At the DD-PBE0 on HSE06 geometries level, a defect pair of a S atom occupying a N lattice site and a Be atom occupying an Al lattice site in 2H-AlN (+1 charge state, S = 1/2, symmetry close to Cs) shows a total spin population on the Al atoms of 0.01 electrons, a total spin population on the Be atoms of 0.01 electrons, a total spin population on the N atoms of 0.94 electrons and a total spin population on the S atoms of 0.04 electrons. According to DD-PBE0 on HSE06 geometries, a defect pair of a Ti atom occupying a Hf lattice site and an Al atom occupying a Zr lattice site in HfZrO4 in Pc (polar orthorhombic phase, alternating Hf/Zr (001) layers, charge state -2, S = 1/2, approximately C1 symmetry) has a total spin population on the Al atoms of 0.00 electrons, a total spin population on the Hf atoms of 0.01 electrons, a total spin population on the O atoms of 0.08 electrons, a total spin population on the Ti atoms of 0.89 electrons and a total spin population on the Zr atoms of 0.02 electrons.